Simulation summary

binary-encounter-Bethe (BEB) theory on Hartree-Fock orbitals with an ωB97M-V threshold run on gaseous TiCp(OMe)2, name: (cyclopentadienyl)dimethoxotitanium (remark: not checked against measurements) finished: ionization rate constant K_iz for Maxwellian electrons at T_e = 2 eV = 7.6e-16 m³/s, ionization rate constant K_iz for Maxwellian electrons at T_e = 3 eV = 5e-15 m³/s, ionization rate constant K_iz for Maxwellian electrons at T_e = 5 eV = 2.9e-14 m³/s
binary-encounter-Bethe (BEB) theory on G0W0 levels//ωB97X-D3(BJ) run on gaseous SeF3, name: selenium trifluoride (remark: not checked against measurements) finished: ionization rate constant K_iz for Maxwellian electrons at T_e = 2 eV = 4e-17 m³/s, ionization rate constant K_iz for Maxwellian electrons at T_e = 3 eV = 4.9e-16 m³/s, ionization rate constant K_iz for Maxwellian electrons at T_e = 5 eV = 4.7e-15 m³/s, ionization rate constant K_iz for Maxwellian electrons at T_e = 10 eV = 3.3e-14 m³/s
binary-encounter-Bethe (BEB) theory on G0W0 levels//ωB97X-D3(BJ) run on gaseous RuMe(CO), name: carbonyl(methyl)ruthenium (remark: not checked against measurements) finished: ionization rate constant K_iz for Maxwellian electrons at T_e = 2 eV = 9.6e-16 m³/s, ionization rate constant K_iz for Maxwellian electrons at T_e = 3 eV = 5.5e-15 m³/s, ionization rate constant K_iz for Maxwellian electrons at T_e = 5 eV = 2.7e-14 m³/s, ionization rate constant K_iz for Maxwellian electrons at T_e = 10 eV = 1.2e-13 m³/s
binary-encounter-Bethe (BEB) theory on G0W0 levels//ωB97X-D3(BJ) run on gaseous InMe(NMe2)2, name: bis(dimethylamido)(methyl)indium (remark: not checked against measurements) finished: ionization rate constant K_iz for Maxwellian electrons at T_e = 2 eV = 1.1e-15 m³/s, ionization rate constant K_iz for Maxwellian electrons at T_e = 3 eV = 7e-15 m³/s, ionization rate constant K_iz for Maxwellian electrons at T_e = 5 eV = 3.9e-14 m³/s, ionization rate constant K_iz for Maxwellian electrons at T_e = 10 eV = 1.8e-13 m³/s
binary-encounter-Bethe (BEB) theory on G0W0 levels//ωB97X-D3(BJ) run on gaseous BCl2(hmds), name: (bis(trimethylsilyl)amino)dichloroborane (remark: not checked against measurements) finished: ionization rate constant K_iz for Maxwellian electrons at T_e = 2 eV = 6.7e-16 m³/s, ionization rate constant K_iz for Maxwellian electrons at T_e = 3 eV = 6.4e-15 m³/s, ionization rate constant K_iz for Maxwellian electrons at T_e = 5 eV = 4.6e-14 m³/s, ionization rate constant K_iz for Maxwellian electrons at T_e = 10 eV = 2.5e-13 m³/s
binary-encounter-Bethe (BEB) theory on G0W0 levels//ωB97X-D3(BJ) run on gaseous Sn(Me-amd)2, name: bis(N,N'-dimethylacetamidinato)tin (remark: not checked against measurements) finished: ionization rate constant K_iz for Maxwellian electrons at T_e = 2 eV = 2.2e-15 m³/s, ionization rate constant K_iz for Maxwellian electrons at T_e = 3 eV = 1.3e-14 m³/s, ionization rate constant K_iz for Maxwellian electrons at T_e = 5 eV = 6.4e-14 m³/s, ionization rate constant K_iz for Maxwellian electrons at T_e = 10 eV = 2.9e-13 m³/s
binary-encounter-Bethe (BEB) theory on G0W0 levels//ωB97X-D3(BJ) run on gaseous Sn(NH2)2, name: diamidotin (remark: not checked against measurements) finished: ionization rate constant K_iz for Maxwellian electrons at T_e = 2 eV = 5.8e-16 m³/s, ionization rate constant K_iz for Maxwellian electrons at T_e = 3 eV = 3.8e-15 m³/s, ionization rate constant K_iz for Maxwellian electrons at T_e = 5 eV = 2e-14 m³/s, ionization rate constant K_iz for Maxwellian electrons at T_e = 10 eV = 8.7e-14 m³/s
binary-encounter-Bethe (BEB) theory on G0W0 levels//ωB97X-D3(BJ) run on gaseous GeH2(tBu), name: (tert-butyl)dihydridogermanium (remark: not checked against measurements) finished: ionization rate constant K_iz for Maxwellian electrons at T_e = 2 eV = 6e-16 m³/s, ionization rate constant K_iz for Maxwellian electrons at T_e = 3 eV = 4.2e-15 m³/s, ionization rate constant K_iz for Maxwellian electrons at T_e = 5 eV = 2.5e-14 m³/s, ionization rate constant K_iz for Maxwellian electrons at T_e = 10 eV = 1.2e-13 m³/s